The Ba_K defect (next to 4 K, 3 Mg and 4 Sn) in ordered K2Mg0.5Cd0.5Sn (P-6m2, #187) (sublattice concentration 1/16) was studied in r²SCAN, where its calculated occupied-unoccupied gap equals 0.000 eV.